DFT results

Q: What does PBEsol give for IrInBi(110) (space group #216) (6.8 Å film) (remark: doubtful: it includes the strain energy of another functional's geometry)?
A: The surface energy is 0.93 J/m2.

Task: estimate the PBE result for B substituting for C (4-fold site) in TaSi3C2Ge2 (space group Pm) (25% B).
Answer: density of states within about 0.4 eV of the Fermi level 0.285 states/eV per atom

Q: What does revPBE give for the (11-20) surface of WP (space group P-6m2) (11.2 Å film)?
A: The density of states within about 0.2 eV of the Fermi level is 0.537 states/eV per atom.

Q: What does r²SCAN give for a neutral interstitial H atom (H_i) in ordered Sn2.25Si0.75O4 (space group #21) (28-atom cell)?
A: The largest shift of a host atom is 0.064 Å.

Q: What does PBEsol give for a neutral Ti interstitial in BaTi2As2O (space group P4/mmm) (24-atom cell, from the pure elements)?
A: The formation energy is 1.59 eV.

Q: What does PET-MAD-S 1.6 (machine-learned potential) give for Ti4CS (space group #22)?
A: The volume is 15.2 Å³/atom.

Q: What does PBE give for a neutral Sn-site vacancy (V_Sn) (next to 4 Sn) in ordered Sn0.75Si0.25 (space group #115) (32-atom cell)?
A: The mean outward shift of the defect site's first shell of neighbours is -0.409 Å and the largest shift of a host atom is 0.556 Å.

Q: What does RPBE give for PbSbO2Br(100) (space group #107) (7.9 Å film)?
A: The electron affinity is 3.46 eV.

Measurements on MgO (rocksalt, Fm-3m) find an electron affinity of 0.85 eV (300 K).
Q: What does revPBE+D3(BJ) give for the (11-20) surface of wurtzite MgO (space group P63mc) (9.9 Å film)?
A: The electron affinity is 2.25 eV.

Q: What does PBE+D3(BJ) give for In9Ga3Se9TeS2 (space group #157)?
A: The formation energy is -0.48 eV/atom.

Q: What does PBE+D3(BJ) give for a neutral Al-site vacancy (V_Al) (site 2 of 4) in Al4TeSeS2 (space group #156) (32-atom cell) (remark: doubtful: the moment doesn't fit the electron count, so bands are partly filled on this k-mesh)?
A: The net spin moment of the cell is 0.556 μB and the largest spin moment on one atom is 0.041 μB.

Q: What does PBEsol give for Ga2AlAs2Sb(11-20) (space group #156) (10.3 Å film)?
A: The electron affinity is 4.34 eV.

Task: estimate the PBE result for delafossite CuRhO2(10-10) (space group #166) (3.5 Å film).
Answer: work function 5.36 eV

Q: What does PBEsol give for In3Al2GaSb6 (space group #5)?
A: The volume is 31.7 Å³/atom.

Task: estimate the PBE result for a neutral Si-site vacancy (V_Si) (site 1 of 3) in ordered Sn0.5Si0.5C (space group #156) (36-atom cell, from the pure elements) (remark: doubtful: it includes the strain energy of another functional's geometry).
Answer: formation energy 6.93 eV

Task: estimate the LDA+U result for AsPV2O8 (space group #38) (remark: doubtful).
Answer: hole mass (harmonic mean over directions) 2.885 m_e

Task: estimate the AM05 result for SnGe (space group F-43m).
Answer: formation energy 0.03 eV/atom

In experiments on Ni2Si (Pnma), the work function is 4.79 eV (polycrystal).
Q: What does PBE give for Ni2Si(110) (space group #225) (9.4 Å film)?
A: The work function is 4.89 eV.

Task: estimate the PBE result for a neutral Se-site vacancy (V_Se) in a sheet of GeSe (36-atom cell).
Answer: electron affinity 3.77 eV

Q: What does PW91 give for InGaPAs(11-20) (space group #160) (6.1 Å film)?
A: The computed smallest direct gap is 0.728 eV.

Q: What does SevenNet-l3i5 (machine-learned potential) give for a sheet of WMoS3Se (space group Pm) (1 layer) (remark: doubtful: it includes the strain energy of another functional's geometry)?
A: The formation energy is -0.80 eV/atom.

Q: What does LDA give for a substitutional As impurity at the Te site (As_Te) in PtMoSe3Te (space group #156) (1 in 4)?
A: The density of states within about 0.4 eV of the Fermi level is 0.501 states/eV per atom.

Task: estimate the LDA+U result for ZnGeN2(11-20) (space group #160) (6.4 Å film).
Answer: ionization energy 6.12 eV

Task: estimate the PET-OMat-S (machine-learned potential) result for Ni2GeSi (space group Pmn21).
Answer: shear modulus (Hill average) 56.28 GPa and Young's modulus (Hill average) 149.9 GPa